Ga4Te2SeS, neutral Ga vacancy (site 6 of 8) in a sheet, 32-atom cell | GGA-PBEsol (remark: doubtful) | workfunction 5.18 eV
orthorhombic Ag2AlF5 in Immm, No. 71, (0 1 0) facet, thickness t = 14.0 Å | AM05 | valence band maximum below the vacuum level 6.75 eV
B-ditantalum pentoxide, neutral hydrogen interstitial (H_i), cell size N_atoms = 28 | GGA-PBEsol (remark: doubtful: the moment doesn't fit the electron count, so bands are partly filled on this k-mesh) | net spin magnetic moment per cell 0.636 μ_B | maximum atom-resolved spin moment 0.061 μ_B
tetragonal Rh2Sn2Sr in P4/nmm, No. 129, (1 0 0) facet, thickness t = 4.5 Å | GGA-PBEsol | workfunction 3.59 eV
triclinic GeH2K3NO3 in P-1, No. 2, germanium-site antimony (Sb_Ge), 1 in every 4 substituted | GGA-PBEsol | net spin magnetic moment per cell 1 μ_B | maximum atom-resolved spin moment 0.201 μ_B
tetragonal Ag4CaPd2 in I4/mmm, No. 139, neutral silver monovacancy (V_Ag), 28-atom cell, μ_i = μ_i(pure element) | r²SCAN | defect formation enthalpy ΔH_f 0.59 eV
orthorhombic Ni8SbSn2 in Immm, No. 71, (0 0 1) facet, thickness t = 16.4 Å | r²SCAN | electronic DOS in a window of about ±0.2 eV centered on the Fermi energy 0.741 states/eV per atom
tetragonal In2PdSn4Sr2 in I4/mmm, No. 139 | r²SCAN+SOC | electronic DOS in a window of about ±0.4 eV centered on the Fermi energy 0.466 states/eV per atom
orthorhombic KSTl in Pnma, No. 62 | MN12-SX | optical transition energy (median) 5.019 eV
tetragonal Mo5Pt4 in I4/mmm, No. 139 | PET-OMAD-S (machine-learned potential) (remark: without LO-TO splitting) | maximum zone-center phonon frequency (no LO-TO splitting) 229 cm⁻¹
rhombohedral BiKSeTe in R3m, No. 160, (11-20) facet, thickness t = 10.9 Å | HISS+SOC | theoretical bandgap 1.20 eV
Mg2Zn3S2Te3 in R3m, (11-20) surface, 4.2 Å film | r²SCAN | γ_surf 0.26 J m⁻²
monoclinic PtS4Se2Ta2 in C2/m, No. 12, 2D form, 1L | LDA | theoretical bandgap 0.00 eV
monoclinic CrMoNa2O4 in P2/m, No. 10, molybdenum-site tungsten (W_Mo), 1 in every 4 substituted | r²SCAN (remark: doubtful) | lattice parameter a 5.396 Å | unit cell dimension b 2.971 Å | c-axis length 5.629 Å | mean dopant–neighbour distance over the 6 closest atoms 2.134 Å | change in average atomic volume 0.950 %
trigonal ordered Cd0.625Hg0.375S in P3m1, No. 156, sulfur-site tellurium (Te_S) (site 3 of 8), 1 in every 24 substituted | HSE (remark: doubtful) | theoretical largest gap near E_F 1.012 eV
trigonal ordered Cd0.375Zn0.625O in P3m1, No. 156, zinc-site aluminum (Al_Zn) (site 5 of 5), 1 in every 15 substituted | HSE | theoretical largest gap near E_F 0.776 eV | theoretical energy gap between occupied and unoccupied states 0.000 eV